First-principles data

* Ta₂Fe (#164), at p = 2.5 GPa: HSEsol calculated Eg 0.00 eV
* Cs₂ScCl₅ (#123): PBEsol bulk modulus B 12 GPa
* Cd3ZnSe3Te (P3m1): r2SCAN lowest optical-branch frequency at the BZ center (negative for an imaginary mode) 27.72 cm⁻¹, average κL at 300 K 6.336 W m-1 K-1, κ_lat ⊥ c at 300 K 6.621 W m-1 K-1, orientation-averaged phonon thermal conductivity at 300 K for isotopically pure material 6.463 W m-1 K-1
* InBiCl6 (P312): PET-MAD-S 1.6+D3(BJ) (machine-learned potential) GH 4.86 GPa, Young's modulus E in the Hill approximation 12.81 GPa, elastic modulus C11 30.39 GPa, elastic modulus C12 15.30 GPa, elastic modulus C13 1.74 GPa, elastic modulus C33 16.99 GPa
* Cd₅S₄Se (#160), at p = 2 GPa: HSE06 calculated lowest direct bandgap 1.755 eV
* InAl₅P₆ (#21): HSE06 calculated lowest direct bandgap 2.345 eV
* AlN (Fm-3m): HSE06 calculated Eg 6.07 eV [experimental value: AlN (wurtzite, P63mc): band gap = 6.3 eV (298 K)]
* CrB-type CaSi (#63): TPSS mean density of states in a window of roughly ±0.2 eV centred on EF 0.463 states/eV per atom, mean Fermi velocity ⟨vF⟩ 3.750 10⁵ m/s
* CdHgZn₄Te₆ (#156): HSE06 calculated Eg 1.22 eV
* K₂SnH₆ (#164): r2SCAN (remark: without LO-TO splitting) ω_max(Γ) 1604 cm⁻¹
* HfTi₂Pt₄P₄ (#121): BEEF-vdW direction-averaged hole mass mh (harmonic mean) 0.506 m₀
* BaSrTe2 (P4/mmm): PBEsol mean atomic volume 39.1 Å³/atom